Calculated properties

Compound & Space group & Case & Functional & Remark & Result \\
\hline
GaSr2P2O8F2 & No. 14 & +1.5% (001) biaxial strain, out-of-plane dimension fixed & DFT-PBEsol & - & strain energy 3.285 meV atom⁻¹; half-trace of the in-plane stress tensor (compression negative) 2.654 GPa \\
CoCr8 & No. 139 & -1.2% strain applied along the [100] axis & DFT (r2SCAN) & doubtful & strain energy 1.732 meV atom⁻¹; uniaxial stress σ (positive in tension) -4.180 GPa \\
AlYO3 & No. 62 & +0.5% (001) biaxial strain & PET-MAD-S 1.6 (machine-learned potential) & - & strain energy 0.584 meV atom⁻¹; half-trace of the in-plane stress tensor (compression negative) 1.823 GPa \\
L12 Co3Pt & - & -2.4% (110) biaxial strain & PET-OMat-S (machine-learned potential) & - & strain energy 24.76 meV atom⁻¹; half-trace of the in-plane stress tensor (compression negative) -15.52 GPa \\
NbAlLu2O7 & No. 8 & -0.8% (001) biaxial strain & MACE-MPA-0 (machine-learned potential) & - & strain energy 1.186 meV atom⁻¹; half-trace of the in-plane stress tensor (compression negative) -1.663 GPa \\
SrTa2O6 & P-31m & +2.4% biaxial strain in the (10-10) plane, other dimensions held & DFT (r2SCAN) & - & strain energy 10.61 meV atom⁻¹; half-trace of the in-plane stress tensor (compression negative) 4.962 GPa \\
CoCdF5 & No. 71 & +3.6% [010]/[001] shear strain & SevenNet-l3i5 (machine-learned potential) & - & strain energy 0.544 meV atom⁻¹; shearing stress (τ) 0.333 GPa \\
Zn3MgO4 & No. 6 & +1.5% strain applied along the [001] axis & PET-OMat-S (machine-learned potential) & - & strain energy 1.064 meV atom⁻¹; uniaxial stress σ (positive in tension) 1.868 GPa \\